Calculated properties

Q: What does DFT-HSE06 give for Cl_C-Sc_Si in 4H-SiC (4H polytype, charge +1, spin 1/2, on the quasi-cubic site of C and the quasi-cubic site of Si, about Cs symmetry, nucleus: Si with 4 C at 1.87 to 1.90 Å, 3.15 Å from the atom with the most spin, mean of 2 alike) (remark: the isotropic part lacks core polarization)?
A: The isotropic ²⁹Si hyperfine coupling a is -27.6 MHz and the axial ²⁹Si hyperfine coupling b (A∥ = a + 2b) is -1.45 MHz.